Calculated properties

| Compound | Case | Functional | Remark | Result |
|---|---|---|---|---|
| hydroxylated β-Ga2O3(010) at a terminal OH coverage of 5.8 nm⁻² and a bridging OH coverage of 5.8 nm⁻² | surface O atom (bonded to H and Ga, and to Ga of the adsorbate; 0.3 Å below the adsorbate-free surface's top heavy atom) beside the adsorbed product of the step O-GaEt2* + H2O → O-GaEt(OH)* + C2H6 (earlier: GaEt3 binds at O-H and loses Et as C2H6), coverage 0.73 per nm² | r²SCAN+rVV10 | the product may have lower forms | oxygen–hydrogen bond length 0.96 angstrom; oxygen–gallium bond length 1.96 angstrom; interatomic distance of the O-Ga bond (substrate to adsorbate) 1.96 angstrom |
| monoclinic ZrO2(001) hydroxylated to 7.5 bridged OH groups/nm² | surface O atom (bonded to H and 2 Zr, and to Hf of the adsorbate; 0.2 Å above the adsorbate-free surface's top heavy atom) beside the adsorbed product of the step O-Hf(C5H5)(NMe2)2* + H2O → O-Hf(C5H5)(NMe2)(OH)* + HNMe2 (earlier: HfCp(NMe2)3 binds at O-H and loses NMe2 as HNMe2), coverage 0.93 per nm² | r²SCAN+rVV10 | the product may have lower forms | oxygen–hydrogen bond length 0.96 angstrom; shortest O–Zr bond 2.29 angstrom; longest O–Zr bond length 2.37 angstrom; interatomic distance of the O-Hf bond (substrate to adsorbate) 2.19 angstrom |
| OH-terminated α-cristobalite SiO2(101) bearing 4.9 single Si–OH groups per square nanometer | surface O atom (bonded to H and Si, and to Hf of the adsorbate; level with the adsorbate-free surface's top heavy atom) beside the adsorbed product of the step O-Hf(NEt2)3* + H2S → O-Hf(NEt2)2(SH)* + HNEt2 (earlier: Hf(NEt2)4 binds at O-H and loses NEt2 as HNEt2), coverage 0.61 per nm² | r²SCAN+rVV10 | the product may have lower forms | oxygen–hydrogen bond length 0.97 angstrom; oxygen–silicon bond length 1.65 angstrom; interatomic distance of the O-Hf bond (substrate to adsorbate) 2.47 angstrom |